Calculated properties

Within r2SCAN, an O atom (bonded to 3 In and 1 Zn; 3.19 Å from the defect) at an O vacancy with one H 3.7 Å away (charge +1; as H on metal; the missing O was bonded to 3 In and 1 Zn; the metals nearest to the vacant site are Zn at 1.6 Å, In at 2.1 Å, In at 2.6 Å, Zn at 3.0 Å and In at 3.0 Å) in amorphous In-Ga-Zn-O (In:Ga:Zn = 5:1:3) (remark: such values missed their lab check; a learned potential made the glass) is found to have a NQCC C_Q for ¹⁷O of 1.83 MHz and an asymmetry ηQ of the quadrupole coupling tensor of 0.67.
the protonolysis reaction Ga(C2H5)(NH2)2(g) + NH3(g) → Ga(NH2)3(g) + C2H6(g) was studied in transition-state theory with Eckart tunneling on r2SCAN-D4//ωB97X-D3(BJ) (remark: the same calculation in ωB97M-V missed its lab check on rates), where its decadic logarithm of the reaction rate constant in cm³ per molecule per second at 100 °C in the high-pressure limit equals -25.8, its decadic logarithm of the reaction rate constant in cm³ per molecule per second at 200 °C in the high-pressure limit equals -23.4, its decadic logarithm of the reaction rate constant in cm³ per molecule per second at 300 °C in the high-pressure limit equals -21.8 and its decadic logarithm of the reaction rate constant in cm³ per molecule per second at 400 °C in the high-pressure limit equals -20.5.
Within r2SCAN on r2SCAN+rVV10 geometries, a surface Hf atom (bonded to 5 O and F, and to C of the adsorbate; 3.3 Å below the adsorbate-free surface's top heavy atom) beside intact adsorbed AlEt3 on amorphous HfO2 surface with F at an areal density of 6.7 atoms/nm² (θ = 0.84 nm⁻²) (remark: one small patch, and a learned potential made the glass; the surface is metastable, as it has a lower form) is found to have a Bader charge on Hf in the ground state of 2.60 e and a QTAIM charge of Hf in the presence of the core hole, including the hole's charge of 2.66 e.
Within r2SCAN, diffusion of the pair of substitutional Al and a vacancy on Si sites along the (211) twin boundary in C11b WSi2 (remark: not checked against measurements) is found to have a defect segregation energy with respect to bulk WSi2 (negative = bound) of -1.04 eV.
O on N's site next to Sc on Ga's site in wurtzite GaN in P63mc (charge +1, atom: N with 3 Ga at 1.94 to 1.95 Å and 1 Sc at 2.06 Å, 2.1 Å from the defect) was studied in HSE06 ΔSCF on r2SCAN geometries (remark: such values missed their lab check), where its change in nitrogen 1s binding energy from its perfect-crystal value equals 0.07 eV.
One impact of a neutral 15 eV Ar atom on clean (100) surface of Si0.5Ge0.5 with a p(2×2) arrangement of buckled dimers (incident along the normal, aimed at a point 0.1 Å from the highest atom, which is Ge, on a line that passes 0.09 Å from Ge at the top and 1.84 Å from Ge 1.7 Å below the top, slab at 0 K, at the moment of the greatest force on the projectile) was studied in r2SCAN (remark: not checked against measurements; one trajectory, not a mean), where its potential energy U, with U = 0 for the slab at rest and the projectile infinitely far away equals 9.41 eV.
N on O's site with added H near the interface of amorphous SiO2 on amorphous InGaZnO4 (6.3 Å into the amorphous InGaZnO4 from interface 2) was studied in HISS (remark: one site in one model; the glass itself may hold the carrier; an unsure charge correction; the same calculation in HSE06 missed its lab check), where its thermodynamic transition level ε(+2/0) relative to the valence band maximum of amorphous InGaZnO4 equals 2.70 eV.
Within transition-state theory with Eckart tunneling on ωB97M-V//ωB97X-D3(BJ), the gas-phase reaction between MoOCl4 and H2S yielding the addition product Mo(OH)(SH)Cl4 (remark: not checked against measurements; may be far slower at low pressure) is found to have a log10 P_rxn (per collision, T = 100 °C, high-pressure limit) of -23.9, a log10 P_rxn (per collision, T = 200 °C, high-pressure limit) of -19.8, a log10 P_rxn (per collision, T = 300 °C, high-pressure limit) of -17.1 and a log10 P_rxn (per collision, T = 400 °C, high-pressure limit) of -15.1.
gaseous HfCp2(OH) (name: bis(cyclopentadienyl)(hydroxo)hafnium) was studied in binary-encounter-Bethe (BEB) theory on G0W0 levels//ωB97X-D3(BJ) (remark: not checked against measurements), where its Maxwell-averaged electron ionisation rate coefficient ⟨σv⟩ at Te = 2 eV equals 2.8e-15 m³/s, its Maxwell-averaged electron ionisation rate coefficient ⟨σv⟩ at Te = 3 eV equals 1.3e-14 m³/s, its Maxwell-averaged electron ionisation rate coefficient ⟨σv⟩ at Te = 5 eV equals 6.1e-14 m³/s and its Maxwell-averaged electron ionisation rate coefficient ⟨σv⟩ at Te = 10 eV equals 2.6e-13 m³/s.
a graphene-supported single Na adatom was studied in rev-vdW-DF2 (remark: the same calculation in r2SCAN+rVV10 missed its lab check on metal adatoms), where its adsorption energy relative to the free atom (negative = bound) equals -0.685 eV.
Boron interstitial migration in hafnium metal in No. 194 (highest-D direction, (001) in-plane, exposed to B2H6 and H2 each at 1 bar, Henrian behavior and no compound precipitation assumed) was studied in r2SCAN + harmonic transition-state theory (remark: this method missed its lab check on diffusivities; beyond the dilute limit, so only a formal value), where its log₁₀ of the permeability Φ (atoms m⁻¹ s⁻¹) at 100 °C equals 9.0, its log₁₀ of the permeability Φ (atoms m⁻¹ s⁻¹) at 400 °C equals 17.6 and its log₁₀ of the permeability Φ (atoms m⁻¹ s⁻¹) at 800 °C equals 21.7.
gaseous C6F14 (name: perfluorohexane) was studied in binary-encounter-Bethe (BEB) theory on G0W0 levels//ωB97X-D3(BJ) (remark: not checked against measurements), where its total electron ionization cross section at 15 eV equals 0.0988 Å², its total electron ionization cross section at 20 eV equals 2.07 Å², its total electron ionization cross section at 30 eV equals 9.03 Å², its total electron ionization cross section at 50 eV equals 17.8 Å², its total electron ionization cross section at 70 eV equals 21.8 Å² and its total electron ionization cross section at 100 eV equals 23.9 Å².